First-principles data

MgZn2O3 (magnesium zinc oxide) in Cm (-1% [010] uniaxial strain) was studied in PBE, where its lattice parameter a equals 11.98 Å, its b-axis lattice constant equals 3.264 Å, its c-axis length equals 7.773 Å, its D_calc equals 4.575 g/cm^3, its avg. NN distance rNN equals 1.992 Å and its minimum first-shell coordination distance d_min of Zn equals 1.996 Å.

Within PET-MAD-S 1.6 (machine-learned potential), ZrTiN2 (zirconium titanium nitride) in P-6m2 ((0001)-plane biaxial strain: +1.5%) is found to have a lowest ω_opt(Γ) (< 0 if imaginary) of 197.5 cm^-1.

Within PBEsol, HfZrTi2O8 (hafnium zirconium titanium oxide) in Cmm2 (uniaxially strained by +1% along [100], zero transverse strain) (remark: without LO-TO splitting) is found to have an ω_max(Γ) of 777 cm^-1.

Within revPBE, AuInSe2 (gold indium selenide) in P3m1 is found to have a density of states N(E) averaged over approximately EF ± 0.2 eV of 0.188 states/eV per atom.

CdZnCl4 in I-4 was studied in AM05+U, where its hole effective mass mh* harmonically averaged over directions equals 1.226 mₑ.

Ga3PAsSb in P3m1 (at the lattice parameters of Al3PAsSb) was studied in PBEsol, where its avg. NN distance rNN equals 2.444 Å and its average distance from the Ga site to its 4 nearest neighbors equals 2.499 Å.

Within HSE06, a sheet of As2O3 is found to have an E_vac − E_VBM of 6.88 eV.

Within MACE-MPA-0 (machine-learned potential), 4H-silicon carbide (-1% [11-20] uniaxial strain) is found to have an elastic strain energy of 1.361 meV per atom and a uniaxial tensile stress (negative in compression) of -4.124 GPa.

the Pt-In compound PtIn2 in Fm-3m was studied in PW91, where its density of states N(E) averaged over approximately EF ± 0.2 eV equals 0.403 states/eV per atom and its avg. Fermi velocity vF equals 10.86 10⁵ m/s.

NaBiTe2 (sodium bismuth telluride) in P3m1 was studied in PW91 (remark: doubtful: it includes the strain energy of another functional's geometry), where its formation enthalpy equals -0.41 eV atom⁻¹.

Within PBEsol, ZrTaSi2 (zirconium tantalum silicide) in Pmmm is found to have a lattice parameter a of 3.710 Å, a b-axis lattice constant of 3.792 Å, a c-axis length of 4.673 Å, a D_calc of 8.293 g/cm^3 and an avg. NN distance rNN of 2.652 Å.

Sr2TiSnO6 (strontium titanium tin oxide) in Amm2 (at the lattice parameters of Ba2TiSnO6) was studied in r2SCAN, where its CBM effective mass equals 0.53 mₑ.

Ta2W2Si3Ge in Pmm2 was studied in MS2, where its mean atomic volume equals 15.2 Å^3/atom.

Within PBE, In3GaP4 in Cm (+1.5% biaxial strain in the (001) plane) is found to have a CBM effective mass of 0.04 mₑ.

VPt3S8 (vanadium platinum sulfide) in P2/m was studied in PBE+D3(BJ), where its average distance from the S site to its 3 nearest neighbors equals 2.389 Å.

Within PBEsol, Mg2PbSSe2 in P-3m1 is found to have a mean atomic volume of 21.9 Å^3/atom.